At the hybrid DFT (HSE06) level, a 2D slab of Sb4S3Te3 (remark: doubtful) shows an ionization energy of 6.04 eV.
At the PBE+D3(BJ) level, the GeSiN2O(100) surface (P21, #4) (d_slab = 4.8 Å) shows an ionization energy of 6.89 eV.
At the DFT-PBEsol level, a sheet of PtSeTe (remark: doubtful) shows an ionization energy of 5.62 eV.
According to DFT-PBEsol, the (010) surface of PbSO3 (P21/m) (5.3 Å film) has an ionization energy of 6.19 eV.
At the PBE+D3(BJ) level, a sheet of BiInSb4Te9 (Cm) (2 layers) (remark: doubtful) shows an ionization energy of 4.87 eV.
At the DFT (LDA) level, the ZnSiN2(11-20) surface (R3m, #160) (d_slab = 7.6 Å) shows an ionization energy of 5.70 eV.
According to DFT (r2SCAN), the CdZnO2(11-20) surface (R3m, #160) (d_slab = 3.4 Å) has an ionization energy of 5.62 eV.
According to HSE06@PBE, the wurtzite SiGe(10-10) surface (10.1 Å thick hydrogen-passivated film) has an ionization energy of 4.73 eV.
According to DFT-PBE, the Na4MgTe2Cl2(100) surface (I4/mmm, #139) (d_slab = 5.9 Å) has an ionization energy of 4.73 eV.
According to DFT (LDA), a 2D slab of rhombohedral CrCl3 (2 monolayers) has an ionization energy of 6.61 eV.
At the PBE+D3(BJ) level, the GaAlN2(11-20) surface (P3m1, #156) (d_slab = 7.9 Å) shows an ionization energy of 5.70 eV.
According to vdW-DF-C09, the Pb5SSe2Te2(11-20) surface (R3m, #160) (d_slab = 4.4 Å) has an ionization energy of 4.81 eV.
According to PBE+D3(BJ), a sheet of HfSnS4 (C2/m) (2 layers) has an ionization energy of 6.51 eV.
At the DFT-PBEsol level, the SiSn(11-20) surface (P63mc, #186) (4.2 Å thick hydrogen-passivated film) shows an ionization energy of 5.42 eV.
At the PBE+D3(BJ) level, the rock salt MgS(110) surface (d_slab = 9.2 Å) shows an ionization energy of 5.11 eV.
According to DFT-PBE, the rutile-type ZrO2(100) surface (P42/mnm, #136) (d_slab = 4.9 Å) has an ionization energy of 7.58 eV.